Crystal & Space group & System & Functional & Remark & Result \\
\hline
TiP-type ZrAs & P63/mmc & neutral As vacancy (site 1 of 2), 32-atom cell, Zr-rich & DFT-LDA & doubtful: it includes the strain energy of another functional's geometry & defect formation energy 1.89 eV \\
indium gallium nitride (In$_{5}$GaN$_{6}$) & No. 25 & O$_{N}$ center (site 2 of 4), 1 in 12 & DFT (PBE) & - & unit-cell parameter a 3.512 angstrom; cell parameter along the b axis 10.60 angstrom; c 4.975 angstrom; mean dopant-site bond length (CN = 4) 2.235 angstrom; volume change per atom 0.840 % \\